DFT (r2SCAN) run on YZr5N6 (C2/m, #12) finished: calculated density = 7.02 g/cm3, energy relative to the most stable decomposition products = 22 meV/atom, cohesive energy = 7.04 eV atom⁻¹, electronic DOS g(E_F) = 0.31 per eV per atom
DFT (r2SCAN) run on Mn3FeGe2 (Amm2, #38) finished: calculated density = 7.30 g/cm3, energy relative to the most stable decomposition products = 81 meV/atom, cohesive energy = 3.77 eV atom⁻¹, electronic DOS g(E_F) = 0.43 per eV per atom
DFT (r2SCAN) run on hexagonal close-packed thallium finished: calculated density = 11.28 g/cm3, energy relative to the most stable decomposition products = 0 meV/atom, cohesive energy = 2.08 eV atom⁻¹, electronic DOS g(E_F) = 0.41 per eV per atom; vs experiment: density 11.9 g/cm³ (hexagonal), cohesive energy 1.88 eV per atom (hexagonal)
DFT (r2SCAN) run on rosiaite-type lead metaantimonate finished: calculated density = 6.85 g/cm3, energy relative to the most stable decomposition products = -82 meV/atom, cohesive energy = 4.32 eV atom⁻¹
DFT (r2SCAN) run on Hf4N3 (R3m, #160) finished: calculated density = 13.55 g/cm3, energy relative to the most stable decomposition products = 53 meV/atom, cohesive energy = 7.33 eV atom⁻¹, electronic DOS g(E_F) = 0.38 per eV per atom
DFT (r2SCAN) run on CaAgSi2 (Cmcm) finished: calculated density = 4.32 g/cm3, energy relative to the most stable decomposition products = 42 meV/atom, cohesive energy = 3.92 eV atom⁻¹, electronic DOS g(E_F) = 0.22 per eV per atom
DFT (r2SCAN) run on HfZr2N (Cmc2_1, #36) finished: calculated density = 8.69 g/cm3, energy relative to the most stable decomposition products = 16 meV/atom, cohesive energy = 6.66 eV atom⁻¹, electronic DOS g(E_F) = 0.61 per eV per atom
DFT (r2SCAN) run on Y2Zn2Te (P-6m2, #187) finished: calculated density = 5.94 g/cm3, energy relative to the most stable decomposition products = 0 meV/atom, cohesive energy = 3.59 eV atom⁻¹, electronic DOS g(E_F) = 0.58 per eV per atom
DFT (r2SCAN) run on LaVGe3 (P63/mmc) finished: calculated density = 6.86 g/cm3, energy relative to the most stable decomposition products = -49 meV/atom, cohesive energy = 4.68 eV atom⁻¹, electronic DOS g(E_F) = 0.12 per eV per atom
DFT (r2SCAN) run on Sc3Hf5N8 (R-3m, #166) finished: calculated density = 10.30 g/cm3, energy relative to the most stable decomposition products = 1 meV/atom, cohesive energy = 7.20 eV atom⁻¹, electronic DOS g(E_F) = 0.23 per eV per atom
r²SCAN+rVV10 run on BaCaI4 (P2/c, #13) finished: calculated density = 4.37 g/cm3, energy relative to the most stable decomposition products = 41 meV/atom, cohesive energy = 3.64 eV atom⁻¹
DFT (r2SCAN) run on Zn4Se3S (R3m) finished: calculated density = 5.02 g/cm3, energy relative to the most stable decomposition products = 9 meV/atom, cohesive energy = 2.93 eV atom⁻¹